We ran DFT (PBE) on Zr<sub>3</sub>Si<sub>3</sub>N<sub>8</sub> in P-6, #174 (remark: doubtful: it includes the strain energy of another functional's geometry) and found that its E<sub>f</sub> is -1.23 eV/atom.
We ran TPSS on W<sub>2</sub>NbCN<sub>2</sub> in Cm, #8 (Cm order with 44% unlike pairs) (remark: doubtful: it includes the strain energy of another functional's geometry) and found that its E<sub>f</sub> is -0.38 eV/atom.
When Sn<sub>5</sub>C<sub>7</sub>Si<sub>4</sub> in P3m1, #156 is calculated with rSCAN, the E<sub>f</sub> is 0.93 eV/atom.
When BAlNSb in Pmc2<sub>1</sub>, #26 is calculated with RPBE (remark: doubtful: it includes the strain energy of another functional's geometry), the E<sub>f</sub> is -0.04 eV/atom.
When an atomically thin sheet of TiMoSe<sub>4</sub> is calculated with PET-OMAD-S (machine-learned potential), the E<sub>f</sub> is -0.82 eV/atom.
When GaNbS<sub>4</sub> in R-3m, #166 is calculated with optB88-vdW, the E<sub>f</sub> is -0.65 eV/atom.
We ran DFT (PBE) on Pr3CoGa8Sn2 in Pmmm and found that its E<sub>f</sub> is -0.47 eV/atom.
We ran MACE-MPA-0 (machine-learned potential) on CuGaOS in P3m1, #156 and found that its E<sub>f</sub> is -0.80 eV/atom.
We ran LAK on HfZrO4 in P-4m2 (remark: doubtful: it includes the strain energy of another functional's geometry) and found that its E<sub>f</sub> is -3.85 eV/atom.
We ran PBE+U on Ag<sub>2</sub>VF<sub>5</sub> in C2/c, #15 and found that its E<sub>f</sub> is -2.24 eV/atom.
When Hf<sub>4</sub>VC<sub>5</sub> in I4/mmm, #139 is calculated with MACE-MPA-0 (machine-learned potential), the E<sub>f</sub> is -0.82 eV/atom.
We ran r2SCAN meta-GGA on SnZn2O3 in P3m1 and found that its E<sub>f</sub> is -1.33 eV/atom.
When GaP in P-6m2, #187 is calculated with DFT (PBE), the E<sub>f</sub> is 0.10 eV/atom. As measured, GaP (zincblende, F-43m) has a formation enthalpy of -100.2 kJ/mol (298 K).
When Mg<sub>5</sub>S<sub>4</sub>Se in Imm2, #44 is calculated with DFT (PBEsol), the E<sub>f</sub> is -1.37 eV/atom.
When HgCdSeTe in R3m is calculated with DFT (PBEsol), the E<sub>f</sub> is -0.21 eV/atom.
When ZrSiH3 in Cmcm is calculated with DFT (PBEsol) (remark: doubtful: it includes the strain energy of another functional's geometry), the E<sub>f</sub> is -0.31 eV/atom.